First-principles data

HSE06 run on wurtzite Al0.67Sc0.33N with Mg on 8.33% of the cation sites and Hf on 8.33% of the cation sites, stress-free, one quasi-random Al24Sc16Hf4Mg4N48 cell finished: piezoelectrically stiffened longitudinal sound velocity along the c axis = 7.40 km s⁻¹
r2SCAN run on wurtzite GaN alloyed with Sc at 50% of the cation sites, (0001) thin film under 0% biaxial strain, one quasirandom Ga24Sc24N48 supercell (remark: not checked against measurements) finished: piezoelectrically stiffened longitudinal sound velocity along the c axis = 6.62 km s⁻¹
r²SCAN+rVV10 run on O-substituted wurtzite Al0.67Sc0.33N (anion-site fraction 12.5%) with compensating cation vacancies (cation-site fraction 4.17%), fully relaxed, single Al30Sc16N42O6 SQS finished: piezoelectrically stiffened longitudinal sound velocity along the c axis = 8.49 km s⁻¹
PBEsol run on wurtzite GaN with Sc on 20.8% of the cation sites, stress-free, one quasi-random Ga38Sc10N48 cell (remark: not checked against measurements) finished: piezoelectrically stiffened longitudinal sound velocity along the c axis = 7.31 km s⁻¹
LDA run on wurtzite GaN alloyed with Gd at 16.7% of the cation sites, (0001) thin film under +3% biaxial strain, one quasirandom Ga40Gd8N48 supercell (remark: not checked against measurements) finished: piezoelectrically stiffened longitudinal sound velocity along the c axis = 6.55 km s⁻¹
r2SCAN run on wurtzite AlN with 12.5% Ca and 12.5% Ge on the cation sublattice, fully relaxed, single Al36Ca6Ge6N48 SQS finished: piezoelectrically stiffened longitudinal sound velocity along the c axis = 9.63 km s⁻¹
PBEsol run on wurtzite GaN alloyed with Sc at 41.7% of the cation sites, (0001) thin film under +3% biaxial strain, one quasirandom Ga28Sc20N48 supercell (remark: not checked against measurements) finished: piezoelectrically stiffened longitudinal sound velocity along the c axis = 6.39 km s⁻¹
PBEsol run on wurtzite Al0.75Sc0.25N with 4.17% Zn and 4.17% Hf on the cation sublattice, fully relaxed, single Al32Sc12Hf2Zn2N48 SQS finished: piezoelectrically stiffened longitudinal sound velocity along the c axis = 8.17 km s⁻¹